DFT results

Q: What does PBEsol give for GeSiAs₂O (No. 9) (lattice parameters set to GeSiSb₂O values)?
A: The hole mass (harmonic mean over directions) is 0.768 m_e.

Q: What does rev-vdW-DF2 give for ordered MoSe₀.₅S₁.₅ (No. 156)?
A: The hole mass (harmonic mean over directions) is 0.855 m_e.

Q: What does PBEsol give for SiC (No. 156) (+2% strain applied along the [0001] axis)?
A: The hole mass (harmonic mean over directions) is 0.607 m_e, the energy relative to the unstrained cell is 6.779 meV/atom and the uniaxial stress, positive in tension is 10.38 GPa.
As measured, unstrained SiC (4H, P63mc) has a hole mass of 1 m_e (density-of-states).

Q: What does PBEsol give for PbY₂ZrO₆ (No. 155)?
A: The hole mass (harmonic mean over directions) is 2.888 m_e.